Simulation summary

We ran r2SCAN on F4LiTlZn (space group P21/m, No. 11) and found that its electron effective mass for density of states calculations is 1.1 m₀, its CB effective density of states at 300 K is 3e+19 cm⁻³, its spacing of the two lowest CBs is 0.59 eV, its effective hole mass is 2.4 m₀, its density-of-states mass m_d* for holes is 8.7 m₀ and its N_V (300 K) is 6.5e+20 cm⁻³.

When CaFeO2Br (space group C2/m) is calculated with r2SCAN+U, the electron effective mass for density of states calculations is 16 m₀, the CB effective density of states at 300 K is 1.6e+21 cm⁻³, the energy separation to the next conduction band of the same spin is 0.01 eV, the effective hole mass is 35 m₀, the density-of-states mass m_d* for holes is 16 m₀ and the N_V (300 K) is 1.6e+21 cm⁻³.

When B6As (space group R-3m) is calculated with r2SCAN, the electron effective mass for density of states calculations is 0.92 m₀, the CB effective density of states at 300 K is 2.2e+19 cm⁻³, the spacing of the two lowest CBs is 0.98 eV, the effective hole mass is 0.73 m₀, the density-of-states mass m_d* for holes is 1.1 m₀ and the N_V (300 K) is 2.9e+19 cm⁻³.

We ran r2SCAN on Ag3O8P2Sc (space group C2/m, No. 12) and found that its electron effective mass for density of states calculations is 0.63 m₀, its CB effective density of states at 300 K is 1.3e+19 cm⁻³, its spacing of the two lowest CBs is 2.24 eV, its effective hole mass is 6.5 m₀, its density-of-states mass m_d* for holes is 13 m₀ and its N_V (300 K) is 1.2e+21 cm⁻³.

When rutile FeF2 (space group P42/mnm) is calculated with r2SCAN+U, the electron effective mass for density of states calculations is 0.53 m₀, the CB effective density of states at 300 K is 9.7e+18 cm⁻³, the energy separation to the next conduction band of the same spin is 0.65 eV, the effective hole mass is 37 m₀, the density-of-states mass m_d* for holes is 36 m₀ and the N_V (300 K) is 5.5e+21 cm⁻³.

When KPSr (space group Pnma, No. 62) is calculated with r2SCAN+rVV10, the electron effective mass for density of states calculations is 0.27 m₀, the CB effective density of states at 300 K is 3.6e+18 cm⁻³, the spacing of the two lowest CBs is 0.52 eV, the effective hole mass is 2.6 m₀, the density-of-states mass m_d* for holes is 3.1 m₀ and the N_V (300 K) is 1.3e+20 cm⁻³.

We ran r2SCAN on Ce6S14Si2Zn (space group P3, No. 143) and found that its electron effective mass for density of states calculations is 5.3 m₀, its CB effective density of states at 300 K is 3.1e+20 cm⁻³, its energy separation to the next conduction band of the same spin is 0.00 eV, its opposite-spin CB edge relative to the overall CB minimum is 0.24 eV, its density-of-states mass m_d* for holes is 26 m₀ and its N_V (300 K) is 3.3e+21 cm⁻³.

We ran r2SCAN on CaO6Sr2W (space group I4/m, No. 87) and found that its electron effective mass for density of states calculations is 2.1 m₀, its CB effective density of states at 300 K is 7.9e+19 cm⁻³, its spacing of the two lowest CBs is 0.62 eV, its effective hole mass is 4.7 m₀, its density-of-states mass m_d* for holes is 16 m₀ and its N_V (300 K) is 1.6e+21 cm⁻³.

When Zr2FeNiSb2 (space group R3m) is calculated with r2SCAN, the electron effective mass for density of states calculations is 3.5 m₀, the CB effective density of states at 300 K is 1.7e+20 cm⁻³, the spacing of the two lowest CBs is 0.57 eV, the effective hole mass is 1.2 m₀, the density-of-states mass m_d* for holes is 2.5 m₀ and the N_V (300 K) is 1e+20 cm⁻³.

We ran r2SCAN on BaCl2EuH2O2 (space group P3m1, No. 156) and found that its electron effective mass for density of states calculations is 0.27 m₀, its CB effective density of states at 300 K is 3.6e+18 cm⁻³, its energy separation to the next conduction band of the same spin is 0.65 eV, its opposite-spin CB edge relative to the overall CB minimum is 0.16 eV, its density-of-states mass m_d* for holes is 19 m₀ and its N_V (300 K) is 2e+21 cm⁻³.

When Cs2FH (space group R-3m, No. 166) is calculated with r2SCAN+rVV10, the electron effective mass for density of states calculations is 1.3 m₀, the CB effective density of states at 300 K is 3.7e+19 cm⁻³, the spacing of the two lowest CBs is 0.00 eV, the effective hole mass is 9.6 m₀, the density-of-states mass m_d* for holes is 21 m₀ and the N_V (300 K) is 2.5e+21 cm⁻³.

When IrLa3O7 (space group Cmcm, No. 63) is calculated with r2SCAN, the electron effective mass for density of states calculations is 6.7 m₀, the CB effective density of states at 300 K is 4.4e+20 cm⁻³, the energy separation to the next conduction band of the same spin is 0.00 eV, the effective hole mass is 5.1 m₀, the density-of-states mass m_d* for holes is 7.0 m₀ and the N_V (300 K) is 4.6e+20 cm⁻³.

When Cl6NaOs (space group P42/m, No. 84) is calculated with r2SCAN+rVV10, the electron effective mass for density of states calculations is 7.7 m₀, the CB effective density of states at 300 K is 5.4e+20 cm⁻³, the energy separation to the next conduction band of the same spin is 0.00 eV, the effective hole mass is 8.4 m₀, the density-of-states mass m_d* for holes is 6.1 m₀ and the N_V (300 K) is 3.8e+20 cm⁻³.

We ran r2SCAN on BrF4Pb2Tl (space group P4/mmm, No. 123) and found that its electron effective mass for density of states calculations is 0.47 m₀, its CB effective density of states at 300 K is 8.1e+18 cm⁻³, its spacing of the two lowest CBs is 2.17 eV, its effective hole mass is 2.4 m₀, its density-of-states mass m_d* for holes is 6.7 m₀ and its N_V (300 K) is 4.3e+20 cm⁻³.

We ran r2SCAN on BBrO3Zn2 (space group R-3c, No. 167) and found that its electron effective mass for density of states calculations is 0.46 m₀, its CB effective density of states at 300 K is 7.7e+18 cm⁻³, its spacing of the two lowest CBs is 1.28 eV, its effective hole mass is 7.6 m₀, its density-of-states mass m_d* for holes is 8.7 m₀ and its N_V (300 K) is 6.4e+20 cm⁻³.

When CrH8Mg3 (space group P212121, No. 19) is calculated with r2SCAN, the electron effective mass for density of states calculations is 6.4 m₀, the CB effective density of states at 300 K is 4.1e+20 cm⁻³, the spacing of the two lowest CBs is 0.00 eV, the effective hole mass is 4.4 m₀, the density-of-states mass m_d* for holes is 10 m₀ and the N_V (300 K) is 8.2e+20 cm⁻³.

When AlInP2 (space group I-42d, No. 122) is calculated with r2SCAN, the electron effective mass for density of states calculations is 0.45 m₀, the CB effective density of states at 300 K is 7.7e+18 cm⁻³, the spacing of the two lowest CBs is 0.34 eV, the effective hole mass is 0.57 m₀, the density-of-states mass m_d* for holes is 1.2 m₀ and the N_V (300 K) is 3.3e+19 cm⁻³.

When ZnSeO3 (space group Pbca) is calculated with r2SCAN, the electron effective mass for density of states calculations is 2.6 m₀, the CB effective density of states at 300 K is 1.1e+20 cm⁻³, the spacing of the two lowest CBs is 0.00 eV, the effective hole mass is 4.3 m₀, the density-of-states mass m_d* for holes is 9.1 m₀ and the N_V (300 K) is 6.9e+20 cm⁻³.

We ran r2SCAN+U on K2CoCr4O14·2H2O (space group P-1, No. 2) and found that its electron effective mass for density of states calculations is 8.5 m₀, its CB effective density of states at 300 K is 6.2e+20 cm⁻³, its energy separation to the next conduction band of the same spin is 0.01 eV, its opposite-spin CB edge relative to the overall CB minimum is 0.01 eV, its density-of-states mass m_d* for holes is 11 m₀ and its N_V (300 K) is 9.2e+20 cm⁻³.

When Ba3P2 (space group Ia-3) is calculated with r2SCAN+rVV10, the electron effective mass for density of states calculations is 0.33 m₀, the CB effective density of states at 300 K is 4.8e+18 cm⁻³, the spacing of the two lowest CBs is 0.31 eV, the effective hole mass is 5.1 m₀, the density-of-states mass m_d* for holes is 7.8 m₀ and the N_V (300 K) is 5.5e+20 cm⁻³.

We ran r2SCAN+rVV10 on RbBiSeS (space group R3m) and found that its electron effective mass for density of states calculations is 0.34 m₀, its CB effective density of states at 300 K is 5e+18 cm⁻³, its spacing of the two lowest CBs is 1.32 eV, its effective hole mass is 1.4 m₀, its density-of-states mass m_d* for holes is 11 m₀ and its N_V (300 K) is 9.4e+20 cm⁻³.

We ran r2SCAN+U on MgMnO6Si2 (space group C2/c, No. 15) and found that its electron effective mass for density of states calculations is 0.44 m₀, its CB effective density of states at 300 K is 7.3e+18 cm⁻³, its energy separation to the next conduction band of the same spin is 1.56 eV, its effective hole mass is 14 m₀, its density-of-states mass m_d* for holes is 18 m₀ and its N_V (300 K) is 1.9e+21 cm⁻³.

When BCd3O7P (space group Pna21, No. 33) is calculated with r2SCAN, the electron effective mass for density of states calculations is 0.41 m₀, the CB effective density of states at 300 K is 6.5e+18 cm⁻³, the spacing of the two lowest CBs is 0.83 eV, the effective hole mass is 4.2 m₀, the density-of-states mass m_d* for holes is 11 m₀ and the N_V (300 K) is 8.8e+20 cm⁻³.

When AgO9Pu2Rb3 (space group P-3m1, No. 164) is calculated with r2SCAN, the electron effective mass for density of states calculations is 6.3 m₀, the CB effective density of states at 300 K is 4e+20 cm⁻³, the energy separation to the next conduction band of the same spin is 0.00 eV, the effective hole mass is 4.9 m₀, the density-of-states mass m_d* for holes is 9.6 m₀ and the N_V (300 K) is 7.5e+20 cm⁻³.